crystal & symmetry & theory & root-mean-square Fermi speed ⟨v_F²⟩^(1/2) [10⁵ m/s] \\
\hline
Ti2NiCu3Al2 & Pn-3m, no. 224 & r²SCAN & 4.05 \\